Simulation summary

* an In vacancy with added H near the interface of amorphous HfO2 on amorphous In3GaZn2O8, 3.2 Å into the amorphous In3GaZn2O8 from interface 1: TASK (remark: one site in one model; the glass itself may hold the carrier; the same calculation in HSE06 missed its lab check) thermodynamic transition level ε(0/-2) relative to the valence band maximum of amorphous In3GaZn2O8 0.35 eV
* interstitial H near the interface of amorphous Al2O3 on amorphous In3GaZn2O8, 2.5 Å into the amorphous In3GaZn2O8 from interface 1, bonded to 1 O at charge +1, bonded to 1 O at charge -1: TASK (remark: one site in one model; one charge is only metastable; the glass itself may hold the carrier; the H stays a proton, with its electrons on the stack's own atoms; the same calculation in HSE06 missed its lab check) thermodynamic transition level ε(+1/-1) relative to the valence band maximum of amorphous In3GaZn2O8 2.29 eV